Computed values

compound & symmetry & functional & compression modulus [GPa] \\
\hline
GeHf2O6 & C2 & MACE-MPA-0 (machine-learned potential) & 21 \\